r²SCAN (VASP) predicts that Sn on Al's site at the intrinsic stacking fault on (111) in Al [Fm-3m] (remark: this method missed its lab check) has a change in the fault energy per 1% of sites (estimated for a dilute random solution) of -4.3 mJ/m². r²SCAN gives Cr solute atom at an Rh lattice site, coherent TB on (111), in Rh [Fm3̄m, #225] (remark: this method missed its lab check) a change in the fault energy per 1% of sites (estimated for a dilute random solution) of -4.3 mJ/m². r²SCAN predicts that Y_Cu at the (111) extrinsic stacking fault in Cu [Fm3̄m, #225] (remark: this method missed its lab check) has a change in the fault energy per 1% of sites (estimated for a dilute random solution) of -5.7 mJ/m². r²SCAN predicts that Mg solute atom at an Pt lattice site, coherent TB on (111), in Pt [Fm3̄m, #225] (remark: this method missed its lab check) has a change in the fault energy per 1% of sites (estimated for a dilute random solution) of -2.9 mJ/m². r²SCAN gives Li solute atom at an Ru lattice site, coherent TB on (111), in Ru [Fm3̄m, #225] (remark: this method missed its lab check; the reference site may not be converged) a change in the fault energy per 1% of sites (estimated for a dilute random solution) of -3.9 mJ/m². r²SCAN predicts that lanthanum on a zirconium site at an I2-type (0001) stacking fault in Zr [P6₃/mmc, #194] (remark: this method missed its lab check) has a change in the fault energy per 1% of sites (estimated for a dilute random solution) of -9.9 mJ/m². r²SCAN predicts that Sn solute atom at an Ir lattice site, coherent TB on (111), in Ir [Fm3̄m, #225] (remark: this method missed its lab check) has a change in the fault energy per 1% of sites (estimated for a dilute random solution) of -6.1 mJ/m². r²SCAN (VASP) gives substitutional Al on the In site at the (111) intrinsic stacking fault in InSb [F4̄3m, #216] (charge 0) (remark: not checked against measurements; no larger than its uncertainty) a change in the fault energy per 1% of sites (of the In sites, estimated for a dilute random solution) of 0.1 mJ/m². r²SCAN (VASP) predicts that In on Au's site at the intrinsic stacking fault on (111) in Au [Fm-3m] (remark: this method missed its lab check) has a change in the fault energy per 1% of sites (estimated for a dilute random solution) of -3.3 mJ/m². r²SCAN (VASP) predicts that substitutional Bi on the As site at the (111) intrinsic stacking fault in GaAs [F4̄3m, #216] (charge 0) (remark: not checked against measurements; no larger than its uncertainty) has a change in the fault energy per 1% of sites (of the As sites, estimated for a dilute random solution) of -0.1 mJ/m². r²SCAN predicts that germanium on a rhenium site at an I2-type (0001) stacking fault in Re [P6₃/mmc, #194] (remark: this method missed its lab check; the reference site may not be converged) has a change in the fault energy per 1% of sites (estimated for a dilute random solution) of 22.0 mJ/m². r²SCAN gives Ta on Ti's site at the I2 stacking fault on (0001) in Ti [P63/mmc] (remark: this method missed its lab check) a change in the fault energy per 1% of sites (estimated for a dilute random solution) of -12.1 mJ/m². r²SCAN (VASP) gives As solute atom at an P lattice site, coherent TB on (111), in InP [F4̄3m, #216] (a rotation twin, charge 0) (remark: not checked against measurements; no larger than its uncertainty) a change in the fault energy per 1% of sites (of the P sites, estimated for a dilute random solution) of 0.1 mJ/m². r²SCAN predicts that tin on an osmium site at an I2-type (0001) stacking fault in Os [P6₃/mmc, #194] (remark: this method missed its lab check; the reference site may not be converged) has a change in the fault energy per 1% of sites (estimated for a dilute random solution) of -51.6 mJ/m². r²SCAN predicts that substitutional Ti on the Ag site at the (111) intrinsic stacking fault in Ag [Fm3̄m, #225] (remark: this method missed its lab check) has a change in the fault energy per 1% of sites (estimated for a dilute random solution) of 2.7 mJ/m². r²SCAN (VASP) gives Mo on Sc's site at the coherent twin boundary on (111) in Al3Sc [Pm-3m] (a mirror twin) (remark: not checked against measurements; the reference site may not be converged; no larger than its uncertainty) a change in the fault energy per 1% of sites (of the Sc sites, estimated for a dilute random solution) of -0.1 mJ/m².